First-principles data

r²SCAN predicts that Cd3ZnO4 in No. 65 (remark: doubtful) has a mean distance to the nearest neighbour of 2.227 Å.
AFQMC predicts that KAgC2 in No. 123 has a cohesive energy of 4.377 eV/atom.
PBEsol predicts that Zr3RhAl3Ge2 in No. 189 has a lowest optical phonon at the zone centre (negative if imaginary) of 87.59 cm⁻¹, a resistivity from phonons at 300 K (in the basal plane) of 135.8 μΩ cm, a resistivity from phonons at 300 K (along c) of 277.6 μΩ cm, an electron-phonon coupling constant λ of 1.258 and an electrons' mean free path at 300 K of 1.941 nm.
PET-OMAD-S (machine-learned potential) predicts that ScPdSn in No. 216 (remark: without LO-TO splitting) has a highest zone-center phonon frequency of 198 cm⁻¹.
PBEsol predicts that In2Ga2AsSbP2 in No. 6 (at p = 0.5 GPa) has a lowest optical phonon at the zone centre (negative if imaginary) of 41.49 cm⁻¹.
r²SCAN gives LaYPd2 in No. 38 a lattice constant a of 4.640 Å, a lattice constant b of 3.839 Å, a lattice constant c of 10.75 Å, a density of 7.641 g/cm³ and a mean distance to the nearest neighbour of 2.972 Å.
GFN1-xTB (tight binding) gives rhombohedral moly disulfide (+2% uniaxial strain parallel to [1-100]) (remark: doubtful: it relaxed to a cell whose proportions differ from the given one's by over 8%) a lowest optical phonon at the zone centre (negative if imaginary) of 233.0 cm⁻¹.
DD-r2SCANH gives CaMgTl2BrCl5 in P1 (at 2 GPa) a calculated smallest direct gap of 5.591 eV.
GFN1-xTB (tight binding) gives In6NP4As in No. 146 (-2% biaxial strain parallel to (0001)) (remark: without LO-TO splitting) a highest zone-center phonon frequency of 391 cm⁻¹.
PBEsol predicts that Hf4Au4InGa3 in No. 215 has a mean electron effective mass of 0.34 electron masses.
HSE06 gives Ag2GeTe2S in No. 36 (at p = 1 GPa) a calculated band gap of 0.73 eV.
r2SCANh gives Cu2TlAlOSe3 in No. 1 a calculated smallest direct gap of 0.461 eV.
HSEsol predicts that CaMg5Bi4 in No. 164 has a calculated smallest direct gap of 0.600 eV.
PET-OMat-S (machine-learned potential) gives Zn4SSe2Te in No. 156 a shear modulus (Hill average) of 24.84 GPa, a Young's modulus (Hill average) of 64.51 GPa, an elastic constant C11 of 88.64 GPa, an elastic constant C12 of 39.37 GPa, an elastic constant C13 of 29.23 GPa and an elastic constant C33 of 107.8 GPa.
SevenNet-l3i5 (machine-learned potential) predicts that FeCo2Ga4 in No. 139 has a formation energy of -0.28 eV per atom.
r²SCAN predicts that full-Heusler Ba2AuSb ((001) in-plane biaxial strain of +4.5%, no out-of-plane cell relaxation) has a calculated band gap of 0.83 eV.